First-principles data

## free-standing Hf0.5Zr0.5O2 slab (parent phase: antipolar orthorhombic Pbca, orientation: (001), cation layers: 6), indexed with a = 10.0 Å, b = 5.2 Å, c = 5.1 Å, alternating Hf/Zr layers, coverage of 2 H2O per 53 Å² surface cell on each side
one-shot HSE06 on r2SCAN+rVV10 orbitals and geometries results
remark: the same calculation in r2SCAN+rVV10 missed its lab check; the bare film is only metastable
adsorption energy per H2O relative to the bare film (negative if favorable): -2.153 eV

## a free-standing (101) film of 8 cation layers cut from polar orthorhombic (Pca21) ZrO2, polar axis c, with 1 × (F⁻ added on the positive face and O replaced by F on the negative face) per 37 Å² cell
r2SCAN+rVV10 results
remark: not checked against measurements; the bare film is only metastable
reaction energy per pair of surface charges added to the bare film, consuming HF and releasing H2O (negative = favorable): -4.296 eV
change in ionization potential relative to the bare film (from the bulk VBM, averaged over both surfaces): 0.44 eV

## unsupported (101) nanosheet comprising 12 cationic layers of orthorhombic Pca21-HfO2, c-axis polarization, per 36 Å² cell: 1 extra OH⁻ on the positive side, 1 extra H⁺ on the negative side
r2SCAN on r2SCAN+rVV10 geometries results
remark: not checked against measurements; the bare film is only metastable
formation energy per pair of surface charges from the clean film and H2O (negative when energetically favoured): -4.071 eV